[GW (G₀W₀@r2SCAN)] hafnium germanate (Cmmm): calculated smallest direct gap = 3.718 eV
[LAK] silver aluminum ditelluride (P-4m2): calculated smallest direct gap = 1.042 eV; vs measured: AgAlTe2 (chalcopyrite, I-42d): band gap = 2.27 eV (direct)
[WC] SrZrO2Se (P4mm): calculated smallest direct gap = 2.720 eV
[HSE] AgHg2InSe4 (I-42m), -1% equibiaxial strain in (001): calculated smallest direct gap = 0.429 eV, energy relative to the unstrained cell = 0.859 meV/atom, mean in-plane stress, positive in tension = -0.508 GPa
[r²SCAN] Te (P3121), at 1.5 GPa: calculated smallest direct gap = 0.244 eV; vs measured: Te (P3121) at ambient pressure: band gap = 0.32 eV (298 K)
[DD-RSH-CAM+SOC] Mg6GeO8 (Fm-3m): calculated smallest direct gap = 8.406 eV
[r2SCANh] InGa3P3Sb (R3m): calculated smallest direct gap = 0.487 eV
[HSE12+SOC] CsYHgF6 (P312), under uniaxial strain of +2% in the [0001] direction: calculated smallest direct gap = 5.914 eV
[DFT-LDA] Si5C3 (I-42m), under uniaxial strain of -1.5% in the [001] direction: calculated smallest direct gap = 0.190 eV
[r2SCAN+D4] CsAgI2 (P4/nmm): calculated smallest direct gap = 2.400 eV
[HSE] CaB2C2 (I4/mcm): calculated smallest direct gap = 1.683 eV
[HISS] Al7P2As5 (R3m): calculated smallest direct gap = 3.386 eV
[HISS+SOC] lithium tetraiodozincate (Cmmm): calculated smallest direct gap = 3.066 eV
[HSE] chalcopyrite copper aluminum selenide (I-42d): calculated smallest direct gap = 2.282 eV; vs measured: band gap = 2.67 eV (direct)
[HSE] Ba2CuAgCd2S5 (Cm): calculated smallest direct gap = 2.047 eV
[r²SCAN] InScAl3N5 (R3m), +2.4% uniaxial strain along [0001]: calculated smallest direct gap = 1.724 eV
[HSE] CsLiCu2Br4 (I222), under uniaxial strain of +1% in the [100] direction: calculated smallest direct gap = 4.285 eV
[optPBE-vdW] LiSc2TaO6 (R3), +1.5% equibiaxial strain in (0001): calculated smallest direct gap = 4.125 eV
[HISS] strontium thioaluminate (I422), cell parameters taken from BaAl2S4: calculated smallest direct gap = 5.418 eV
[GW (G₀W₀@r2SCAN)] ZnPbF6 (R-3): calculated smallest direct gap = 5.155 eV
[HSE] Mg5Hg3S8 (P3m1): calculated smallest direct gap = 1.660 eV
[HSE] pyrite-type SiN2, +2% strain along [111], no Poisson relaxation: calculated smallest direct gap = 7.106 eV
[HSE] Sc2In2AlN5 (R3m), at 8 GPa: calculated smallest direct gap = 3.667 eV
[DD-RSH-CAM] NaSr4B3N6 (Im-3m), cell parameters taken from NaBa4B3N6: calculated smallest direct gap = 4.228 eV
[DD-PBE0+SOC] K4BeAs2 (R-3m): calculated smallest direct gap = 2.070 eV
[WC] Na3Li3TePo2 (Imm2): calculated smallest direct gap = 1.696 eV
[HSE] InGa2AlP4 (P-42m): calculated smallest direct gap = 2.246 eV
[DD-r2SCANH] Ga3P2As (I-4m2): calculated smallest direct gap = 2.188 eV
[HSEsol+SOC] Ba2MgSeO6 (Fm-3m): calculated smallest direct gap = 2.807 eV
[PBEsol0] CdAlSbSe (R3m), -2.4% equibiaxial strain in (0001): calculated smallest direct gap = 1.652 eV
[HSE] ZnLi2SiS4 (Pmn21): calculated smallest direct gap = 4.137 eV
[SCAN] Mg5SSeTe3 (R3m): calculated smallest direct gap = 2.219 eV